Simulation summary

HSE predicts that the C_La defect in A-La2O3 (μ_tot(q = -1) = 0 μB, μ_tot(q = -2) = 1 μB, q = -1 in a metastable atomic configuration) (remark: it has rearranged away from the named sites; one charge is never the lowest (negative U); the same atoms are lower as another defect; such values missed their lab check) has a reorganisation energy λ for q = -1, starting at the q = -2 equilibrium geometry of 1.36 eV, a Huang–Rhys factor in charge state -1, starting from the geometry of charge state -2 of 43, an effective mode energy in charge state -1, one-dimensional -1/-2 configuration coordinate of 28 meV and an effective mode energy in charge state -2, one-dimensional -1/-2 configuration coordinate of 29 meV. r2SCAN-D4/SMD//B3LYP-D4 with no outer waters and a literature proton hydration energy predicts that the [Cr(NH3)(H2O)5]³⁺/[Cr(NH3)(H2O)5]²⁺ redox couple in water (remark: the same calculation in ωB97M-V/SMD missed its lab check; the method's mean absolute error on like measurements is 0.26 V) has a standard reduction potential on the SHE scale of -0.24 V.